## a-As₂₃Sb₃₄Se₄₃ (at.%)
r2SCAN+rVV10 results
remark: a learned potential made the glass
density: 5.226 g/cm³
Young's modulus: 22.598 GPa
mean coordination: 2.667
mean bond length: 2.621 Å
formation energy: -0.075 eV/atom

## a-O₆₂.₅Al₂₅Si₁₂.₅, Co incorporated on the Al site, mean over sites
HSE06 results
remark: this method missed its lab check; a learned potential made the glass; HSE06 spreads holes too much in silica
vertical level above valence band (charge +1 to 0): 1.75 eV
vertical level below conduction band (charge +1 to 0): 4.00 eV
vertical level above valence band (charge 0 to -1): 3.97 eV
vertical level below conduction band (charge 0 to -1): 1.77 eV
vertical level above valence band (charge -1 to 0): 1.22 eV
vertical level below conduction band (charge -1 to 0): 4.52 eV

## a-Ge₃₈Te₂₈Se₃₄ (at.%)
r2SCAN+rVV10 results
remark: a learned potential made the glass
density: 4.878 g/cm³
Young's modulus: 21.285 GPa
mean coordination: 2.753
mean bond length: 2.526 Å
formation energy: -0.077 eV/atom

## amorphous Si3N4, interstitial Cu
HSE06 results
remark: this method missed its lab check in oxides; a learned potential made the glass; only 2 of 6 sites gave a value
standard deviation over sites of the vertical level above valence band (charge +2 to +1): 0.27 eV
standard deviation over sites of the vertical level above valence band (charge +1 to +2): 0.25 eV

## amorphous Si50La30Ta20 oxide
r2SCAN results
remark: a learned potential made the glass
formation energy: -3.181 eV/atom

## a-(Nb₂O₅)₀.₄₅₄(TiO₂)₀.₃₆₉(Ta₂O₅)₀.₀₈₅(BaO)₀.₀₉₂
r2SCAN with HSE06's shift results
remark: a learned potential made the glass
calculated Tauc gap: 4.139 eV
refractive index at 633 nm: 2.156

## a-Ge₂₃As₁₈Te₁₈Se₄₁ (at.%)
r2SCAN+rVV10 results
remark: a learned potential made the glass
harmonic heat capacity (500 K): 0.286 J/(g K)
harmonic heat capacity (600 K): 0.288 J/(g K)

## a-(Al₂O₃)₀.₅₂₁(SiO₂)₀.₃₄₇(Sc₂O₃)₀.₁₃₂
HSE06 results
remark: a learned potential made the glass
calculated gap with tail states: 5.456 eV

## a-Ge₂₇Te₃₈Se₃₅ (at.%)
r2SCAN+rVV10 results
remark: a learned potential made the glass; this method failed its lab check; its conductivities tend to be low
Allen-Feldman thermal conductivity (600 K): 0.128 W/(m K)

## a-Si₄₀N₄₀O₂₀, Mg interstitial
HSE06 results
remark: this method failed its lab check in oxides; a learned potential made the glass
standard deviation over sites of the transition level above valence band (+2/0): 0.33 eV

## a-Ge₁₅Te₁₈Se₆₇ (at.%)
r2SCAN with HSE06's shift results
remark: a learned potential made the glass
refractive index at 1550 nm: 2.839

## amorphous B51N32H17 at 2.584 g/cm³
r2SCAN with HSE06's shift results
remark: a learned potential made the glass; this method failed a lab check: refractive index
refractive index at 633 nm: 2.508